First-principles data

Crystal; Symmetry; Method; Result
EuMoON2; P1; DFT-r2SCAN; "magnetisation μ_0M 1.26 T; spin polarisation P(E_F) 87 %"
EuYTl2; P4/mmm; DFT-r2SCAN; "average Bader charge of Eu 1.18 e; average Bader charge of Y 1.51 e; average Bader charge of Tl -1.35 e"
TbCd; Pm-3m; DFT-r2SCAN; "interband contribution to ε_2 at 3 eV 11; interband contribution to ε_2 at 5 eV 3.8"
MgNi2O4; Cmcm; r2SCAN+U; "magnetisation μ_0M 0.37 T; spin polarisation P(E_F) 100 %"